Simulation summary

PdNi$_2$Se$_4$ (P$\bar{1}$) / r2SCAN / interband part of Im ε(ω) at a photon energy of 0.5 eV: 62 / interband part of Im ε(ω) at a photon energy of 0.75 eV: 46 / interband part of Im ε(ω) at a photon energy of 1 eV: 38 / interband part of Im ε(ω) at a photon energy of 1.25 eV: 29 / interband part of Im ε(ω) at a photon energy of 1.5 eV: 24 / interband part of Im ε(ω) at a photon energy of 2 eV: 17
Na4CaU3N8 (R-3m) / r2SCAN shifted to the HSE06 gap / calculated energy difference ΔE (absorption onset minus band gap): 0.37 eV / direct absorption onset at α = 10 μm⁻¹: 2.99 eV / direct optical absorption coefficient α at λ = 589 nm: 0.00 per μm / maximum theoretical PV efficiency for a 0.5-micrometer-thick absorber (direct absorption only): 7.8 %
LiCuIn2Se4 (I-4) / r2SCAN+rVV10 / electron band mass: 0.14 m0
Ga$_{12}$Co$_6$La (R$\bar{3}$m) / r2SCAN / ΔH$_f$: -0.20 eV per atom
Al$_6$Ni$_6$La (Immm) / r2SCAN / real part of the dielectric function at 633 nm: -4.4 / imaginary relative permittivity (2nk) at 633 nm: 17
Th3P4-type Nd$_3$S$_4$ / r2SCAN / mass density: 5.88 g/cm3 [measured: density = 6.02 g/cm³ (x-ray)]
MoSc$_2$Sr$_3$O$_9$ (C2/m) / r2SCAN shifted to the HSE06 gap / long-wavelength index of refraction: 2.16 / high-frequency dielectric constant: 4.66 / refractive index at a wavelength of 589 nm: 2.26 / birefringence in the long-wavelength limit: 0.006 / 589 nm birefringence: 0.013 / V$_d$: 14
Ba3MgTc2O9 (P-3m1) / HSE06 / calculated smallest direct band-gap energy E$_g$,dir: 1.38 eV
RuWV$_2$ (Fm$\bar{3}$m) / r2SCAN / volume-normalized absorption cross section of a small nanosphere in water (400–700 nm): 8.0 μm²/μm³ / volume-normalized absorption cross section of a small nanosphere in water (700–1350 nm): 3.1 μm²/μm³
WTmO$_4$Br (P$\bar{1}$) / r2SCAN / DOS effective mass m$_d$* of the conduction band: 1.7 m0 / effective density of states at the conduction band edge at 300 K: 5.5e+19 per cm³ / splitting between the lowest and second-lowest conduction bands: 0.14 eV / effective mass of holes: 1.1 m0 / m$_h$* (DOS): 5.8 m0 / VB effective density of states at 300 K: 3.5e+20 per cm³
SmRe4Si2 (P4_2/mnm) / r2SCAN / average Bader charge of Sm: 1.57 e / average Bader charge of Re: -0.37 e / average Bader charge of Si: -0.04 e
AlMn$_3$Hf$_2$ (P6$_3$/mmc) / r2SCAN + spin-orbit coupling / magnetocrystalline anisotropy energy per unit volume: 2.51 MJ/m³ / anisotropy energy E$_{ani}$: 0.51 meV per magnetic atom
Ba2SrCa (Pmmm) / r2SCAN / volume-normalized absorption cross section of a small nanosphere in water (400–700 nm): 57 μm²/μm³ / volume-normalized absorption cross section of a small nanosphere in water (700–1350 nm): 9.7 μm²/μm³
Cu$_2$Sc$_2$P$_3$ (C2/m) / r2SCAN / elastic stiffness C11: 205 GPa / elastic stiffness C12: 48.3 GPa / elastic stiffness C13: 69.9 GPa / elastic stiffness C22: 210 GPa / elastic stiffness C23: 75.8 GPa / elastic stiffness C33: 196 GPa
Ru$_5$Ti$_2$SiB$_2$ (P4/mbm) / r2SCAN / average Bader charge of Ti: 1.54 e / average Bader charge of Ru: -0.60 e / average Bader charge of Si: 0.52 e / average Bader charge of B: -0.29 e
PtB (P$\bar{3}$m1) / r2SCAN / ΔH$_f$: -0.20 eV per atom